trigonal In₃SeF₇ (space group No. 156), ultrathin sheet, 1-layer-thick film | r2SCAN+D4 (remark: doubtful) | ionization energy: 7.89 eV
orthorhombic BeHg₂Te₃ (beryllium mercury telluride) (space group No. 36), (100) surface, 13.1 Å thick | HISS | ionization energy: 5.65 eV
AgOF, thin (010)-oriented layer, thickness ≈ 10 Å, indices referred to the ordered cell, Au substituted for the outermost Ag | DFT (r2SCAN) | ionization energy: 6.19 eV
orthorhombic GaS (gallium(II) sulfide) (space group No. 58), (100) surface, 10.4 Å thick | DFT (PBEsol) | ionization energy: 5.69 eV; vs experiment: GaS (P63/mmc): ionisation energy = 6.5 eV
rhombohedral CdCN₂ (cadmium cyanamide) (space group No. 166), (112̄0) surface, 8.8 Å thick | DFT (PBEsol) | ionization energy: 5.00 eV
hexagonal PtTe₂ (platinum ditelluride) (space group No. 186), ultrathin sheet, 1-layer-thick film | HSE06+D3(BJ) | ionization energy: 5.00 eV
monoclinic CaLaAgTe₃ (calcium lanthanum silver telluride) (space group No. 11), (010) surface, 6.5 Å thick | DFT (PBEsol) | ionization energy: 4.57 eV
La₂Ti₂O₇ (lanthanum dititanate), thin (110)-oriented layer, thickness ≈ 12 Å, indices referred to the ordered cell | hybrid DFT (HSE06) | ionization energy: 7.06 eV
rhombohedral BaLaNO (space group No. 160), (112̄0) surface, 7.5 Å thick | hybrid DFT (HSE06) | ionization energy: 2.60 eV
monoclinic Li₂Ba₂ZrS₅ (lithium barium zirconium sulfide) (space group No. 12), (010) surface, 4.0 Å thick | optB88-vdW | ionization energy: 5.54 eV
Hg3STe2 (space group Cmc21), (010) surface, 3.8 Å film | DFT-LDA | ionization energy: 5.43 eV
TaMoReSe₆ (tantalum molybdenum rhenium selenide), Br_Se (next to 1 Mo and 2 Re) in a sheet, 1-in-18 replacement | DFT-LDA (remark: doubtful) | ionization energy: 4.40 eV
monoclinic HfSnS₄ (hafnium tin sulfide) (space group No. 11), ultrathin sheet, 2 layers thick | DFT-LDA | ionization energy: 6.73 eV
MgCd4Se5 (space group I-4), (100) surface, 14.4 Å film | DFT-LDA | ionization energy: 5.72 eV
orthorhombic SrZrSe₃ (strontium zirconium selenide) (space group No. 62), (010) surface, 7.9 Å thick | HISS | ionization energy: 6.15 eV
MoO2Cl2, N substituting for O (site 2 of 2) in a sheet, 12.5% N | DFT (r2SCAN) | ionization energy: 8.06 eV